DFT-r2SCAN run on (10-10)-oriented hexagonal ErMgPd surface (space group P-62m) finished: surface energy = 1.16 J/m2
DFT-r2SCAN run on Al2O2(TeO3) (space group P-1) finished: density = 4.65 g/cm³, energy above competing phases = 81 meV/atom, cohesive energy = 5.35 eV/atom
the study of a defect (r2SCAN, against HSE06's band edges) run on orthorhombic BiSbO3 (space group Pna21), Sn-for-Sb substitution finished: dopant's formation energy in mid-gap = 1.52 eV
DFT-r2SCAN run on cubic LiAg3O4 (space group P-43n) finished: formation energy = -0.52 eV/atom
r2SCAN+U, without spin-orbit coupling, averaged at 300 K, over all directions run on orthorhombic InVI3 (space group Cmcm) finished: mean hole mass = 3.08 mₑ
DFT-r2SCAN run on KScZr2O2N2 (space group P63mc) finished: formation energy = -2.45 eV/atom
DFT-r2SCAN run on Ca3Ag2Al7 (space group R-3m), (0001) surface finished: surface energy = 1.00 J/m2
DFT-HSE06 run on monoclinic ordered Cu2Ge0.5Si0.5S3 (space group Pc) finished: net magnetic moment = 0.00 μB/atom
DFT-r2SCAN run on vaterite CaCO3 (space group C2/c) finished: shear modulus = 26 GPa, Young's modulus = 69 GPa; vs measured: CaCO3 (R-3c): Young's modulus = 88.3 GPa (polycrystal, 298 K, pressed powder compact, extrapolated to zero porosity, four-point beam flexure); CaCO3 (calcite, R-3c): shear modulus = 32 GPa (298 K, polycrystalline average)
DFT-r2SCAN run on (001)-oriented C54 TiSi2 surface finished: surface energy = 2.00 J/m2
DFT-r2SCAN run on (010)-oriented orthorhombic Y2MoN4 surface (space group Pnma) finished: ionization energy = 3.45 eV
DFT-r2SCAN run on Sc2Hf2N (space group P4/mmm) finished: shear modulus = 50 GPa, Young's modulus = 132 GPa
DD-r2SCANH with spin-orbit coupling run on triclinic ordered LiSr0.25Ca0.75AlN2 (space group P1) finished: excess of the least direct gap over the band gap by DD-r2SCANH = 0.04 eV
DFT-r2SCAN run on LuBiMg2O6 (space group R3), (11-20) surface, on: anion finished: adsorption energy of H on an anion = -2.58 eV
DFT-PBEsol run on hexagonal Pd6AlSnSi (space group P-6) finished: net magnetic moment = 0.00 μB/atom
DFT-r2SCAN run on rhombohedral CaYHf8C3N7 (space group R3m) finished: formation energy = -1.72 eV/atom
DFT-r2SCAN run on n = 2 Ruddlesden–Popper Sr3Ti2O7 finished: net magnetic moment = 0.00 μB/atom
DFT-r2SCAN run on La3Ga5HfO14 (space group P321) finished: net magnetic moment = 0.00 μB/atom
DFT-r2SCAN run on cubic ordered K0.5Li0.5Ba0.5Ca0.5H3 (space group F-43m) finished: calculated least direct gap = 3.28 eV
DFT-r2SCAN run on tetragonal KBa2Y(CN2)4 (space group P422) finished: shear modulus = 33 GPa, Young's modulus = 85 GPa
DD-r2SCANH run on hexagonal AlSF (space group P-6m2) finished: calculated band gap = 4.85 eV
r2SCAN+rVV10 run on trigonal MgBeF4 (space group P3121) finished: bulk modulus = 10 GPa
DFT-PBEsol run on rhombohedral Ti4GeN3 (space group R-3m) finished: formation energy = -1.60 eV/atom
r2SCAN+U run on monoclinic Sr2LaCuNi2Mo2O12 (space group P21) finished: net magnetic moment = 0.00 μB/atom